Computed values

| Formula | System | Theory | Remark | Result |
|---|---|---|---|---|
| slab model of the orthorhombic Pca21 ZrO2 (010) surface (free-standing, 4 cation layers) | polar axis along c, 2 O per surface replaced by 2 F each, per 27 Å² cell | one-shot HSE06 on r²SCAN+rVV10 orbitals and geometries | not checked against measurements; it may have no barrier to the lower form; only metastable; the k-mesh can miss a band edge | χ (from bulk CBM, face with higher E_vac) 4.88 eV; electron affinity χ of the lower-E_vac face, referenced to the bulk conduction band minimum 3.11 eV |
| unsupported 8-cation-layer HfO2 (100) slab cleaved from the centrosymmetric orthorhombic Pbcn phase | indexed with a = 4.9 Å, b = 5.7 Å, c = 5.2 Å, no adsorbates | r²SCAN+rVV10 | not checked against measurements; the k-mesh can miss a band edge | electron affinity measured from the bulk EC to the mean of the two surface vacuum levels 2.76 eV |
| a free-standing (100) film of 6 cation layers cut from non-polar orthorhombic (Pbcn) Hf0.5Zr0.5O2 | indexed on a 4.9 × 5.7 × 5.2 Å cell, Hf and Zr in alternate planes, bare | r²SCAN+rVV10 | not checked against measurements; the k-mesh can miss a band edge | electron affinity measured from the bulk EC to the mean of the two surface vacuum levels 2.74 eV |
| freestanding anatase-phase (I41/amd) TiO2 nanosheet with (110) faces and 4 cation layers | clean slab | r²SCAN+rVV10 | not checked against measurements; the k-mesh can miss a band edge | electron affinity measured from the bulk EC to the mean of the two surface vacuum levels 4.58 eV |